First-principles data

At the rev-vdW-DF2 level, SnIn4Au3 [P4mm] shows a mean density of states in a window of roughly ±0.2 eV centred on EF of 0.426 states/eV per atom.

According to r2SCAN+D3(BJ), low cristobalite (SiO2) has a calculated band-gap energy of 6.13 eV. Measurements on SiO2 (amorphous, fused silica) find a band gap of 8.9 eV.